rhombohedral LiNbO3(11-20) covered by fluorite-type NiSi2(110) by r²SCAN+rVV10 with HSE06 band edges (remark: this method failed a lab check: a barrier's change between two metals on one substrate) => barrier height ΦBn 0.577 eV, barrier height ΦBp 4.46 eV